Simulation summary

| Compound | Space group | System | Functional | Remark | Result |
|---|---|---|---|---|---|
| osmium | P63/mmc, hexagonal | unsupported (11-20) film with a thickness of 0.41 nm, made, 3-atomic-layer-thick film | RPBE on rescaled r2SCAN geometries | this method missed its lab check on elements' work functions | work function 4.60 eV |
| (110) facet of NiAl, Al/Ni-terminated, with adsorbed Al(CH3) | - | cell cross-section 0.94 nm^2 | rev-vdW-DF2 | - | work function for an areal density of 4.3 adsorbates per nm² 4.22 eV; mean Bader partial charge summed over each adsorbate, at 4.3 adsorbates per square nanometer 0.87 e; work function for an areal density of 5.3 adsorbates per nm² 4.17 eV; mean Bader partial charge summed over each adsorbate, at 5.3 adsorbates per square nanometer 0.88 e; work function for an areal density of 6.4 adsorbates per nm² 4.16 eV; mean Bader partial charge summed over each adsorbate, at 6.4 adsorbates per square nanometer 0.89 e |
| nickel monosilicide | Pnma, orthorhombic | unsupported (100) film with a thickness of 3.07 nm, made, 48-atomic-layer slab, Si-terminated on both sides, unrelaxed spacing of 0.87 Å to the subsurface Ni layer | RPBE on rescaled r2SCAN geometries | this method missed its lab check on elements' work functions | work function 4.73 eV |
| N(CH3)3/Mo(110) | - | cell cross-section 1.12 nm^2 | rev-vdW-DF2 | - | work function for an areal density of 0.9 adsorbates per nm² 3.87 eV; mean Bader partial charge summed over each adsorbate, at 0.9 adsorbates per square nanometer -0.03 e; work function for an areal density of 1.8 adsorbates per nm² 3.24 eV; mean Bader partial charge summed over each adsorbate, at 1.8 adsorbates per square nanometer -0.06 e; work function for an areal density of 2.7 adsorbates per nm² 2.71 eV; mean Bader partial charge summed over each adsorbate, at 2.7 adsorbates per square nanometer -0.10 e |
| initially bare CoSi2(111), ending in a Si-Co-Si trilayer, after adsorbing 8.2 F per nm² | - | 1.10 nm^2 surface supercell | RPBE//r2SCAN+rVV10 | - | work function 6.62 eV; work function shift with respect to the unmodified surface 1.57 eV |
| bare (0001) face of ruthenium | - | full inhibitor layer of p-toluidine (bound by toluidine → C7H8N* + ½ H2), lateral cell area 1.57 nm², 1.9 molecules per square nanometre | r2SCAN+rVV10 | - | work function 3.59 eV |
| Cl-covered Pd(110) at a coverage of 2.3 Cl atoms/nm², starting from the clean surface | - | 0.86 nm^2 surface supercell | RPBE//r2SCAN+rVV10 | its electronic state is in doubt; r2SCAN+rVV10 missed its lab check on level shifts; r2SCAN+rVV10's magnetism here may be an artefact | work function 5.23 eV; work function shift with respect to the unmodified surface 0.67 eV |
| H-covered Ni(110) at a coverage of 1.5 H atoms/nm², starting from the clean surface | - | 0.68 nm^2 surface supercell | rev-vdW-DF2//r2SCAN+rVV10 | its electronic state is in doubt; r2SCAN+rVV10 missed its lab check on level shifts | work function 4.79 eV; work function shift with respect to the unmodified surface 0.01 eV |
| Cp adsorbates on Mo3Si(110) with Si termination | - | cell cross-section 1.35 nm^2 | rev-vdW-DF2 | - | work function for an areal density of 5.2 adsorbates per nm² 4.05 eV; mean Bader partial charge summed over each adsorbate, at 5.2 adsorbates per square nanometer -0.62 e; work function for an areal density of 5.9 adsorbates per nm² 3.90 eV; mean Bader partial charge summed over each adsorbate, at 5.9 adsorbates per square nanometer -0.60 e |
| Cu | Fm-3m | free-standing 0.72 nm thick (100) film, 4 atomic layers, with 7.8 O atoms/nm² adsorbed in an ordered layer on the top face | r²SCAN | this method missed its lab check on elements' work functions | work function Φ averaged over both faces 4.71 eV |
| Ir | Fm-3m | free-standing 0.67 nm thick (111) film, 3 atomic layers, with 7.8 F atoms/nm² adsorbed in an ordered layer on the top face | RPBE on rescaled r2SCAN geometries | this method missed its lab check on elements' work functions | work function Φ averaged over both faces 6.17 eV |
| CuAl2 | I4/mcm | free-standing 1.84 nm thick (110) film, 17 atomic layers, both faces Al-terminated and cut 1.35 Å above the next Al layer, with 4.9 F atoms/nm² adsorbed in an ordered layer on the top face | r²SCAN | this method missed its lab check on elements' work functions | work function Φ averaged over both faces 4.35 eV |
| Cl-covered Ag(111) at a coverage of 3.5 Cl atoms/nm², starting from the clean surface | - | 0.86 nm^2 surface supercell | rev-vdW-DF2//r2SCAN+rVV10 | r2SCAN+rVV10 missed its lab check on level shifts | work function 5.66 eV; work function shift with respect to the unmodified surface 0.92 eV |
| Al1 Pt1 | P213, cubic | unsupported (100) film with a thickness of 2.93 nm, made, 24-atomic-layer slab, Al/Pt termination on both sides, each cut 0.92 Å above the adjacent Al/Pt layer | RPBE on rescaled r2SCAN geometries | this method missed its lab check on elements' work functions | work function 4.39 eV |
| adlayer of TiCp on Si-terminated TiSi(210) (axes b < c < a) | - | cell cross-section 1.95 nm^2 | rev-vdW-DF2 | - | work function for an areal density of 0.5 adsorbates per nm² 4.23 eV; mean Bader partial charge summed over each adsorbate, at 0.5 adsorbates per square nanometer 0.56 e; work function for an areal density of 1.0 adsorbates per nm² 3.90 eV; mean Bader partial charge summed over each adsorbate, at 1.0 adsorbates per square nanometer 0.43 e; work function for an areal density of 1.5 adsorbates per nm² 3.74 eV; mean Bader partial charge summed over each adsorbate, at 1.5 adsorbates per square nanometer 0.44 e |
| bare (110) face of tungsten | - | inhibitor layer of methanethiol (bound by MeSH → CH3S* + ½ H2), lateral cell area 1.48 nm², 0.7 molecules per square nanometre | r2SCAN+rVV10 | its electronic state is in doubt | work function 4.38 eV |
| Cl adatom overlayer on Rh(111) | - | cell cross-section 1.01 nm^2 | rev-vdW-DF2 | a forced packing, past saturation | work function for an areal density of 12.9 adsorbates per nm² 5.76 eV; mean Bader partial charge summed over each adsorbate, at 12.9 adsorbates per square nanometer -0.25 e |
| initially bare cubic TaN(100) with 1.3 N per nm² removed and 3 F put in place of each | - | 0.77 nm^2 surface supercell | r2SCAN+rVV10 | r2SCAN+rVV10's magnetism here may be an artefact; the starting surface has a lower form | work function 4.48 eV; work function shift with respect to the unmodified surface 1.35 eV |
| molybdenum disilicide | I4/mmm, tetragonal | unsupported (001) film with a thickness of 0.78 nm, made, 6 atomic layers thick, terminated on each side by Si 1.29 Å above the next Mo plane before relaxation, ordered top-side N adsorption at 9.7×10¹⁴ atoms/cm² | r²SCAN | this method missed its lab check on elements' work functions | work function Φ averaged over both faces 4.59 eV |
| pseudomorphic Pd on Zr(0001) | - | 1 monolayer | r2SCAN+rVV10 | the slab's magnetism may be an artefact | work function 4.18 eV; nearest-neighbour distance between first-layer atoms and substrate Zr atoms 2.70 Å; magnitude of the Hirshfeld spin moment per top-layer atom 0.00 μ_B; top-layer ε_d relative to E_F -2.51 eV |
| an adlayer of CH on Al/Ir-terminated IrAl(110) | - | 1.02 nm² cell | rev-vdW-DF2 | - | work function for an areal density of 11.7 adsorbates per nm² 4.09 eV; mean Bader partial charge summed over each adsorbate, at 11.7 adsorbates per square nanometer -0.89 e |
| adlayer of iPr-amd on Co/Si-terminated CoSi(100) | - | 1.56 nm² cell, iPr-amd: N,N'-diisopropylacetamidinate | rev-vdW-DF2 | a forced packing, past saturation | work function for an areal density of 2.6 adsorbates per nm² 2.64 eV; mean Bader partial charge summed over each adsorbate, at 2.6 adsorbates per square nanometer -0.76 e |
| F-covered Al(111) at a coverage of 10.9 F atoms/nm², starting from the clean surface | - | 0.83 nm^2 surface supercell | RPBE//r2SCAN+rVV10 | a rebuilt layer, which a real surface needn't reach; r2SCAN+rVV10 missed its lab check on level shifts | work function 5.45 eV; work function shift with respect to the unmodified surface 1.43 eV |
| pseudomorphic Ir on bare WC(0001), ending in W | - | 2 monolayers | r2SCAN+rVV10 | - | work function 5.54 eV; nearest-neighbour distance between first-layer atoms and substrate W atoms 2.68 Å; atoms-in-molecules (AIM) charge per atom of the first layer -0.36 e; magnitude of the Hirshfeld spin moment per top-layer atom 0.72 μ_B; top-layer ε_d relative to E_F -1.81 eV |
| Cl/TiN(100) with 8.4 Cl atoms nm⁻² adsorbed on the originally clean surface | - | 0.71 nm^2 surface supercell | rev-vdW-DF2//r2SCAN+rVV10 | - | work function 6.16 eV; work function shift with respect to the unmodified surface 2.98 eV |
| platinum | Fm-3m, cubic | unsupported (100) film with a thickness of 2.94 nm, made, 15-atomic-layer-thick film | GGA-PBEsol | this method missed its lab check on elements' work functions | work function 5.81 eV |
| adsorbed layer of CHC on Si-terminated Mo5Si3(110) | - | cell cross-section 1.01 nm^2 | rev-vdW-DF2 | the surface itself rearranges | work function for an areal density of 9.9 adsorbates per nm² 3.55 eV; mean Bader partial charge summed over each adsorbate, at 9.9 adsorbates per square nanometer -1.13 e; work function for an areal density of 11.9 adsorbates per nm² 3.29 eV; mean Bader partial charge summed over each adsorbate, at 11.9 adsorbates per square nanometer -1.20 e |
| silver film strained to the in-plane lattice constant of bare, titanium-terminated TiN(111) | - | 2-ML overlayer | r2SCAN+rVV10 | the slab's magnetism may be an artefact | work function 4.20 eV; nearest-neighbour distance between first-layer atoms and substrate Ti atoms 2.87 Å; atoms-in-molecules (AIM) charge per atom of the first layer -0.44 e; magnitude of the Hirshfeld spin moment per top-layer atom 0.00 μ_B; top-layer ε_d relative to E_F -4.28 eV |
| Os on Ag(100) in pseudomorphic registry | - | 1 monolayer | r2SCAN+rVV10 | - | work function 5.09 eV; nearest-neighbour distance between first-layer atoms and substrate Ag atoms 2.83 Å; atoms-in-molecules (AIM) charge per atom of the first layer -0.05 e; magnitude of the Hirshfeld spin moment per top-layer atom 2.01 μ_B; top-layer ε_d relative to E_F -0.98 eV |
| overlayer of CO species on the ZrSi2(021) slab terminated by Si atoms (bulk axes c < a < b) | - | cell cross-section 0.92 nm^2 | rev-vdW-DF2 | - | work function for an areal density of 8.7 adsorbates per nm² 5.50 eV; mean Bader partial charge summed over each adsorbate, at 8.7 adsorbates per square nanometer -0.41 e; work function for an areal density of 10.9 adsorbates per nm² 5.42 eV; mean Bader partial charge summed over each adsorbate, at 10.9 adsorbates per square nanometer -0.45 e |
| I/δ-Ni2Si(100), Ni-terminated, axes b < a < c | - | cell cross-section 1.05 nm^2 | rev-vdW-DF2 | at best metastable in rev-vdW-DF2; a forced packing, past saturation | work function for an areal density of 8.6 adsorbates per nm² 5.16 eV; mean Bader partial charge summed over each adsorbate, at 8.6 adsorbates per square nanometer -0.16 e |
| coherent epitaxial Os layer on clean TiN(100) | - | 2-ML overlayer | r2SCAN+rVV10 | - | work function 5.23 eV; nearest-neighbour distance between first-layer atoms and substrate N atoms 2.04 Å; atoms-in-molecules (AIM) charge per atom of the first layer -0.05 e; magnitude of the Hirshfeld spin moment per top-layer atom 0.85 μ_B; top-layer ε_d relative to E_F -1.53 eV |